Calculated properties

compound & symmetry & functional & result \\
\hline
Cs$_{3}$HSe$_{2}$O$_{8}$ phase III & - & r²SCAN & electron mass (at 8° from [101]) 0.54 m_e; electron mass (at 8° from [10−1]) 0.57 m_e; electron mass (along b) 0.63 m_e \\
Na$_{3}$LiBe$_{2}$F$_{8}$ & P2$_{1}$/c, #14 & r²SCAN & electron mass (along b) 0.63 m_e; electron mass (along c) 0.63 m_e; electron mass (normal to the bc plane) 0.64 m_e \\
K$_{2}$PaUS$_{6}$ & P4/mmm, #123 & r2SCAN+rVV10 & electron mass (in the ab plane) 4.0 m_e; electron mass (along c) 5.3 m_e \\
Bi$_{2}$Sn$_{3}$S$_{6}$ & C2/m, #12 & r2SCAN+rVV10 & electron mass (along b) 0.17 m_e; electron mass (at 12° from the normal to the bc plane) 0.19 m_e; electron mass (at 12° from c) 1.5 m_e \\
C$_{8}$H$_{15}$F$_{6}$N$_{2}$P & P2$_{1}$/m, #11 & r2SCAN+rVV10 & electron mass (at 6° from c) 3.8 m_e; electron mass (along b) 10 m_e; electron mass (at 6° from the normal to the bc plane) 30 m_e \\
MnSnTeO$_{6}$ & P$\bar{3}$1c, #163 & r2SCAN+U & electron mass (in the ab plane) 0.32 m_e; electron mass (along c) 0.39 m_e \\
Pb$_{8}$Y$_{6}$OF$_{32}$ & R$\bar{3}$, #148 & r²SCAN & electron mass (in the ab plane) 5.9 m_e; electron mass (along c) 13 m_e \\
Y3BiO3 & C2/m & r²SCAN & electron mass (at 24° from the normal to the ab plane) 1.3 m_e; electron mass (along b) 1.9 m_e; electron mass (at 24° from a) 4.6 m_e \\